Simulation summary

Formula & Symmetry & Case & Functional & Remark & Result \\
\hline
amorphous SiO2 with 4.1 OH per nm² & - & band of the symmetric C-H stretch of CH3 bonded to N (4 modes per cell) at the reacting site before the step O-H* + O-Hf(C5H5)(NMe2)2* → (O)2Hf(C5H5)(NMe2)* + HNMe2 (earlier: HfCp(NMe2)3 binds at O-H and loses NMe2 as HNMe2), 1.5 nm² cell & r2SCAN+rVV10 & such values missed their lab check in r2SCAN+rVV10; one small patch, and a learned potential made the glass & intensity-weighted band center in the harmonic approximation 2949 cm⁻¹; Morse estimate of the anharmonic vibrational wave number 2811 cm⁻¹; harmonic wavenumber with deuterium substituted for hydrogen 2119 cm⁻¹ \\
diamond cubic Si & Fd-3m & S on Si's site next to interstitial Cl, charge +1, Cs symmetry, local vibrational mode: the only one, mainly a stretch of Si-Cl & r2SCAN & - & harmonic vibrational wavenumber 574 cm⁻¹; harmonic vibrational frequency (64-site supercell, single k-point) 569 cm⁻¹; harmonic wavenumber (³⁷Cl in place of ³⁵Cl at the defect's Cl) 566 cm-1; ω$_{harm}$ (³²S → ³⁴S at the defect S atom) 574 cm⁻¹; ω$_{harm}$ (²⁸Si → ³⁰Si at one Si 2.04 Å from defect Cl) 566 cm⁻¹ \\